compound; symmetry; system; functional; result
CoPdNiSi₆; Imm2, orthorhombic; -; SCAN; DOS near EF (about ±0.2 eV) 0.143 states/eV per atom
ZrWC₂; P-6m2, hexagonal; -; GGA-PBE; "DOS near EF (about ±0.2 eV) 0.654 states/eV per atom; ⟨vF⟩ 3.028 10⁵ m/s"
SnWSe4; P2/m; at 1 GPa; optB88-vdW; DOS near EF (about ±0.2 eV) 0.349 states/eV per atom
ZrTi₅; P-6m2, hexagonal; -; GGA-PBE; DOS near EF (about ±0.2 eV) 1.007 states/eV per atom
WGeSi; Cmmm, orthorhombic; ε_biax = -1.2% in the (001) plane; r²SCAN; DOS near EF (about ±0.2 eV) 0.121 states/eV per atom
1T'-TaTe₂; C2/m, monoclinic; uniaxial strain ε = +2% along [100]; PBE+D3(BJ); "DOS near EF (about ±0.2 eV) 0.352 states/eV per atom; E(ε) − E(0) 1.631 meV atom⁻¹; uniaxial stress σ (positive in tension) 1.041 GPa"
VPtNi; Imm2, orthorhombic; -; SCAN; "DOS near EF (about ±0.2 eV) 0.723 states/eV per atom; ⟨vF⟩ 3.835 10⁵ m/s"
Cu3Au-type VPt₃; -; -; r²SCAN; "DOS near EF (about ±0.2 eV) 0.912 states/eV per atom; ⟨vF⟩ 3.153 10⁵ m/s; degree of spin polarisation around EF 58.09 %; G_VRH 118.6 GPa; Young's modulus E in the Hill approximation 307.5 GPa; C11 370.6 GPa"
Ag; R-3m, rhombohedral; uniaxial strain ε = -3% along [1-100]; r²SCAN; "DOS near EF (about ±0.2 eV) 0.264 states/eV per atom; ⟨vF⟩ 14.03 10⁵ m/s; uniaxial stress σ (positive in tension) -2.605 GPa"
SnTiC₂; R-3m, rhombohedral; at 1.5 GPa; r²SCAN; "DOS near EF (about ±0.2 eV) 0.166 states/eV per atom; ⟨vF⟩ 5.013 10⁵ m/s"
Ir₆Pt; R-3m, rhombohedral; -; GGA-PBE; DOS near EF (about ±0.2 eV) 1.091 states/eV per atom
Hf₂NTe; Pmm2, orthorhombic; -; LAK; "DOS near EF (about ±0.2 eV) 0.394 states/eV per atom; ⟨vF⟩ 4.107 10⁵ m/s"
δ-TiCu; -; -; GGA-PBEsol; "DOS near EF (about ±0.2 eV) 1.129 states/eV per atom; ⟨vF⟩ 4.060 10⁵ m/s"
TiWVC₂; R3m, rhombohedral; ε_biax = +1.2% in the (0001) plane; LAK; DOS near EF (about ±0.2 eV) 0.375 states/eV per atom
Ni4SiGe3; Pm; +1.5% uniaxial strain along [100], other dimensions held; DFT-LDA; DOS near EF (about ±0.2 eV) 0.298 states/eV per atom
CeZrNi4; F-43m; +3% uniaxial strain along [111], other dimensions held; DFT-LDA; "DOS near EF (about ±0.2 eV) 1.537 states/eV per atom; E(ε) − E(0) 9.152 meV atom⁻¹; uniaxial stress σ (positive in tension) 7.059 GPa"